First-principles data

cubic O3PaRb in Pm-3m, cubic was studied in DFT (r2SCAN), where its mass density equals 7.19 g/cm^3 and its cohesive energy E_c equals 6.49 eV per atom.
orthorhombic CoFe2Se4 in Cmcm, orthorhombic was studied in DFT (r2SCAN), where its mass density equals 4.85 g/cm^3 and its cohesive energy E_c equals 3.75 eV per atom.
Within DFT (r2SCAN), FePt2Cu in P4/mmm is found to have a mass density of 15.46 g/cm^3, an energy relative to the most stable decomposition products of 22 meV/atom, a cohesive energy E_c of 5.27 eV per atom and a density of states at the Fermi level of 0.28 per eV per atom. In experiments on FePt2Cu (P4/mmm), the density is 14.9 g/cm³ (tulameenite).
tetragonal CuLi2O4Sc in I-4m2, tetragonal was studied in DFT (r2SCAN), where its shear modulus μ equals 90 GPa and its E equals 222 GPa.
hexagonal Mo3S4 in P63/m, hexagonal (spin polarisation off) was studied in DFT (r2SCAN), where its mass density equals 5.36 g/cm^3, its cohesive energy E_c equals 4.83 eV per atom and its density of states at the Fermi level equals 0.69 per eV per atom. In the lab, Mo3S4 (R-3) shows a density of 5.2 g/cm³ (X-ray density from lattice parameters).
Within r2SCAN+U, monoclinic Fe2Na2NiO5 in P2/m, monoclinic is found to have a mass density of 4.76 g/cm^3 and an energy relative to the most stable decomposition products of 13 meV/atom.
Within DFT (r2SCAN), monoclinic Ba2H4N2S in C2/m, monoclinic is found to have a total magnetic moment per atom of 0.0 Bohr magnetons per atom.
Within r2SCANh, monoclinic Cs2HfS3 in C2/m, monoclinic is found to have a theoretical energy gap of 3.0 eV.
Within DFT (r2SCAN), cubic CoKO3 in Pm-3m, cubic is found to have a heat of formation of -1.0 eV per atom.
tetragonal CdLa2O2Se2 in P42/nmc, tetragonal was studied in hybrid DFT (HSE06), where its theoretical energy gap equals 3.0 eV. Measurements on CdLa2O2Se2 (P42/nmc) find a band gap of 3.3 eV (tetragonal, approximate).
Within r2SCAN+rVV10, cubic NiSbTe in P213, cubic is found to have a total magnetic moment per atom of 0.0 Bohr magnetons per atom.
Within r2SCAN+U, trigonal KNiO2 in P3121, trigonal is found to have an average volume per atom of 15 A^3/atom.
BaCu2S2 in I4/mmm was studied in r2SCAN+rVV10, where its theoretical energy gap equals 0.7 eV. As measured, BaCu2S2 (α, Pnma) has a band gap of 2.3 eV.
KSi2O4(OH) in P212121 was studied in G0W0 with the Bethe-Salpeter equation (from r2SCAN), where its theoretical optical bandgap at the G0W0/BSE level equals 7.73 eV, its lowest direct exciton energy (G0W0+BSE) equals 7.74 eV and its theoretical exciton binding energy E_b accounted for in the optical band gap equals 1.07 eV.
orthorhombic BH6Li in Fdd2, orthorhombic was studied in hybrid DFT (HSE06), where its theoretical minimum direct band gap equals 7.55 eV, its mass density equals 0.55 g/cm^3 and its energy relative to the most stable decomposition products equals 47 meV/atom.
K2FeAuBr6 in P-1 was studied in r2SCAN+rVV10, where its total magnetic moment per atom equals 0.0 Bohr magnetons per atom.